DFT results

Crystal; Space group; Case; experimental value; Functional; Remark; Result
GaBP2; P-4m2, tetragonal; -; -; PET-OMAD-S (machine-learned potential); -; "second-order elastic constant C44 86.61 GPa; VRH Poisson's ratio 0.245; empirically predicted hardness H_V 10.63 GPa; v_L (polycrystal) 7.372 km/s; speed of sound (shear waves, polycrystal) 4.284 km/s; elastic-constant Debye temperature T_D 568.6 K"
ordered In0.5Al0.5P; P-4m2, tetragonal; +0.8% [001] uniaxial strain; In0.5Al0.5P (alloy, F-43m): smallest direct gap = 2.61 eV (film, 6e+17 carriers per cm³, p-type cladding layer in laser structure, photoreflectance); GGA-PBEsol; -; calculated smallest direct gap 1.644 eV
ordered Sn0.25Ge0.75Se; Pm, monoclinic; -; -; PBE0; -; calculated smallest direct gap 1.954 eV
Ga2AlSbAs2; Imm2; -; -; BLYP+D3; -; calculated smallest direct gap 0.220 eV
Bi3SbTe6; Pm, monoclinic; +1.2% [100] uniaxial strain; -; r2SCAN+D3(BJ); -; calculated band gap 0.5 eV
InAl2P2As; P3m1; +1.12% shear strain between [1-100] and [11-20]; -; GGA-PBE; doubtful; "mean electronic dielectric constant ε_∞ 9.829; static refractive index n(0) averaged over directions 3.135"
ordered Hf0.5Zr0.5SSe; -; two-dimensional structure, biaxially strained in plane by +1%; -; HSE03; -; calculated band gap 1.3 eV
Ga3P2Sb; P3m1, trigonal; -; -; r2SCAN+D3(BJ); -; volume 23 Å^3/atom